Computed values

cubic Mo1 O12 Re3 (Im-3m), neutral rhenium vacancy, 32-atom supercell, referenced to the pure elements
functional: PBEsol
remark: doubtful: it includes the strain energy of another functional's geometry
defect formation energy: 14.2 eV

trigonal Hg7 K1 Rb1 (P3m1)
functional: optB86b-vdW
V/N: 30 Å^3/atom

Au3Y3Se5S (R3)
functional: PBE
V/N: 27 Å^3/atom

rhombohedral Ca1 F2 Hf1 O2 (R3m), (11-20) surface plane, 7.4 Å slab
functional: PBEsol
ionisation energy: 5.6 eV

tetragonal ordered AlAs₀.₅P₀.₅ (P-4m2), cadmium-for-aluminum substitution, site fraction 1/16
functional: MACE-MPA-0 (machine-learned potential)
ΔE_sub: 1.3 eV

rock-salt NaBr (Fm-3m)
functional: TPSS
bulk modulus B_0: 18 GPa
experiment: bulk modulus = 19.5 GPa (ultrasonic)

cristobalite-type AlPO4 (I-4), (100) surface, 10.2 Å film
functional: PBE0@PBE
calculated minimum direct band gap: 6.417 eV

Zn2CdSb2P4 (P-42m)
functional: PBE
bulk modulus B_0: 53 GPa